DFT-r2SCAN run on Y3UN4 (I4/mmm) finished: saturation magnetization = 0.18 T, spin polarization at EF = 17 %
DFT-r2SCAN run on Gd3WO6Cl3 (P63/m) finished: saturation magnetization = 1.28 T
r²SCAN+U run on LiNiSnO4 (Imma) finished: saturation magnetization = 0.15 T
DFT-r2SCAN run on Na6CuF8 (I4/mmm) finished: saturation magnetization = 0.061 T
r²SCAN+rVV10 run on Ca4InN (Cmcm) finished: saturation magnetization = 0.008 T, spin polarization at EF = 51 %
DFT-r2SCAN run on Ba5Ga4 (C2/m) finished: saturation magnetization = 0.024 T, spin polarization at EF = -9 %
DFT-r2SCAN run on YRh2Bi (P4/mmm) finished: saturation magnetization = 0.074 T, spin polarization at EF = -2 %
DFT-r2SCAN run on W2Fe21B6 (Fm-3m) finished: saturation magnetization = 1.78 T, spin polarization at EF = -2 %
DFT-r2SCAN run on CeHS (P63/mmc) finished: saturation magnetization = 0.22 T
DFT-r2SCAN run on Sc8Ni2Pt (C2/m) finished: saturation magnetization = 0.030 T, spin polarization at EF = 19 %
DFT-r2SCAN run on CrFe6Ge (P4/mmm) finished: saturation magnetization = 1.47 T, spin polarization at EF = -58 %
r²SCAN+U run on Co2P5O16 (P2/c) finished: saturation magnetization = 0.040 T
DFT-r2SCAN run on Mn2SnS4 (P2/m) finished: saturation magnetization = 0.67 T, spin polarization at EF = 61 %
DFT-r2SCAN run on Y2Co5B4 (Fmmm) finished: saturation magnetization = 0.047 T, spin polarization at EF = 38 %
r²SCAN+U run on BiMn2ScO6 (R3) finished: saturation magnetization = 0.80 T
DFT-r2SCAN run on KEu(SO4)F (P-1) finished: saturation magnetization = 0.67 T
r²SCAN+U run on NaPu4Cl10 (I4/m) finished: saturation magnetization = 0.66 T, spin polarization at EF = 100 %
DFT-r2SCAN run on HfZrCoRh (F-43m) finished: saturation magnetization = 0.29 T, spin polarization at EF = 24 %
r²SCAN+rVV10 run on NaPuSnBr6 (P-31c) finished: saturation magnetization = 0.20 T
DFT-r2SCAN run on Co5Ni2Ga (Amm2) finished: saturation magnetization = 1.29 T, spin polarization at EF = -66 %
r²SCAN+U+rVV10 run on Cs2NaMnBr6 (P-3m1) finished: saturation magnetization = 0.14 T, spin polarization at EF = 100 %
r²SCAN+U run on MnPuF6 (Fm-3m) finished: saturation magnetization = 0.69 T
DFT-r2SCAN run on Y2InN (Cmcm) finished: saturation magnetization = 0.086 T, spin polarization at EF = -4 %
DFT-r2SCAN run on Sc5Co2Ni (I4/mcm) finished: saturation magnetization = 0.025 T, spin polarization at EF = 22 %